Crystal; Method; Remark; Result
Pm-3m LaPb3(100) on Cmc21 Cs2S3(010); r2SCAN+rVV10; this method failed a lab check: work of separation; work of separation 0.69 J/m2
cubic AlSb(110) with a tetragonal AgGaSe2(101) overlayer; r2SCAN+rVV10; -; "work of separation 0.84 J/m2; minimum interfacial distance 2.42 Å; interfacial dipole 0.14 eV"
Pm-3n Nb3Au(100) on Pm-3n W(100); r2SCAN+rVV10; -; "work of separation 6.65 J/m2; minimum interfacial distance 2.54 Å; CPD -1.43 eV"
cubic LaN(100) with a trigonal TiTe2(0001) overlayer; r2SCAN+rVV10; this method failed a lab check: work of separation; work of separation 0.68 J/m2
Al3Sc(111) deposited on TiSi2(010) (C54 type); r2SCAN+rVV10; -; "work of separation 2.64 J/m2; work of adhesion Wad (at most 2γ_metal) 2.64 J/m2; Young's contact angle 41 deg; separation between the metal and substrate slabs 1.88 Å"
tetragonal AgInTe2(110) with a cubic MgPd(110) overlayer; r2SCAN+rVV10; this method failed a lab check: work of separation; work of separation 1.22 J/m2
F-43m CdSe(110) on C2/m As2Te3(201); r2SCAN+rVV10; -; "work of separation 0.26 J/m2; minimum interfacial distance 3.00 Å; interfacial dipole 0.46 eV"
orthorhombic Bi2S3(100) with a hexagonal Si3N4(10-10) overlayer; r2SCAN+rVV10; -; "work of separation 0.91 J/m2; minimum interfacial distance 1.69 Å; interfacial dipole 1.88 eV"
orthorhombic Ag5SbS4(110) with a trigonal SrGeTeO6(11-22) overlayer; r2SCAN+rVV10; -; "work of separation 0.70 J/m2; minimum interfacial distance 2.16 Å; interfacial dipole -0.18 eV"
orthorhombic NiSi(001) with a cubic PtAl(100) overlayer; r2SCAN+rVV10; -; "work of separation 2.71 J/m2; minimum interfacial distance 2.33 Å; CPD -0.07 eV"
Fm-3m LaBi(100) on Pnma Mg2SiO4(100); r2SCAN+rVV10; this method failed a lab check: work of separation; work of separation 1.08 J/m2
tetragonal HfSiS(001) with a cubic NiAl(111) overlayer; r2SCAN+rVV10; -; "work of separation 1.59 J/m2; minimum interfacial distance 2.10 Å; CPD -0.31 eV"
P63/mmc Zr(0001) on Fd-3m LaPt2(111); r2SCAN+rVV10; -; "work of separation 3.24 J/m2; minimum interfacial distance 2.77 Å; CPD 0.50 eV"
orthorhombic Y3Ge5(001) with a cubic Co2FeAl(100) overlayer; r2SCAN+rVV10; -; "work of separation 4.67 J/m2; minimum interfacial distance 2.34 Å; CPD -0.17 eV"
cubic CaF2(111) with a cubic LaSb(100) overlayer; r2SCAN+rVV10; this method failed a lab check: work of separation; work of separation 0.53 J/m2
Ta(110) deposited on HfO2(101) (tetragonal zirconia type); r2SCAN+rVV10; this method failed a lab check: a work of adhesion's change between two substrates; "work of separation 2.31 J/m2; work of adhesion Wad (at most 2γ_metal) 2.31 J/m2; Young's contact angle 101 deg"